monoclinic Na2AcYSe4 (P2/m, No. 10) by optB86b-vdW => ΔEf -1.74 eV per atom
orthorhombic Sc2ZnSb (Amm2, No. 38) by PET-OMAD-S (machine-learned potential) => ΔEf -0.64 eV per atom
hexagonal TiPtGa (P6_3/mmc, No. 194) by GGA-PBEsol => ΔEf -0.86 eV per atom
Cd2Mg5S7 (R3m) by MACE-MPA-0+D3(BJ) (machine-learned potential) => ΔEf -1.26 eV per atom
hexagonal W3Te4 (P6_3/m, No. 176) by GGA-PBEsol => ΔEf 0.23 eV per atom
monoclinic Sn2Cd2STe2Se (Pm, No. 6) by HSE06 (remark: doubtful: it includes the strain energy of another functional's geometry) => ΔEf -0.36 eV per atom
orthorhombic GaAl3N2Bi2 (Cmm2, No. 35) by r²SCAN => ΔEf -0.29 eV per atom
orthorhombic FeSn2 (iron distannide) (Fmmm, No. 69) by GGA-PBEsol => ΔEf -0.07 eV per atom
Ga5AsSb4 (Cm) by r2SCAN+SOC => ΔEf -0.26 eV per atom
tetragonal NbCoIrSi2 (I-4m2, No. 119) by TM => ΔEf -0.64 eV per atom
monoclinic HgTlBiSnBr4 (Cm, No. 8) by r2SCAN+D3(BJ) => ΔEf -0.71 eV per atom
rhombohedral SrPbF6 (strontium hexafluoroplumbate(IV)) (R-3, No. 148) by SG4 => ΔEf -2.64 eV per atom
monoclinic Rh4AlGaSi4 (C2/m, No. 12) by GGA-PBEsol => ΔEf -0.68 eV per atom
monoclinic Sr2Ni2Ru2SiGe3 (C2, No. 5) by rSCAN (remark: doubtful: it includes the strain energy of another functional's geometry) => ΔEf -0.56 eV per atom
tetragonal GaSb (gallium(III) antimonide) (P4_2/mnm, No. 136) by GGA-PBEsol => ΔEf -0.04 eV per atom; vs experiment: GaSb (F-43m): formation enthalpy -9.9 kcal/mol (298 K)
BaIn2O4 (P6322) by r²SCAN => ΔEf -1.95 eV per atom
tetragonal TiCo3Al2 (P4/mmm, No. 123) by MS1 (remark: doubtful: it includes the strain energy of another functional's geometry) => ΔEf -0.64 eV per atom
monoclinic Al3GaAs2Sb2 (C2, No. 5) by WC (remark: doubtful: it includes the strain energy of another functional's geometry) => ΔEf -0.26 eV per atom
rhombohedral BiCuSeTe (R-3m, No. 166) by MACE-MPA-0 (machine-learned potential) => ΔEf -0.21 eV per atom
Cd2MgZn3S6 (P1) by r2SCAN+D3(BJ) => ΔEf -1.07 eV per atom
trigonal Hf2TiSSe5 (P3m1, No. 156) by RPA@r2SCAN => ΔEf -1.43 eV per atom
monoclinic PdTaNbS4Se2 (Cm, No. 8) by SCAN+rVV10 => ΔEf -0.93 eV per atom
tetragonal Na2MgZnAs2 (P-4m2, No. 115) by RPA@r2SCAN (remark: doubtful: it includes the strain energy of another functional's geometry) => ΔEf -0.55 eV per atom
monoclinic Mo2SSeTe2 (Pm, No. 6) by optB88-vdW => ΔEf -0.45 eV per atom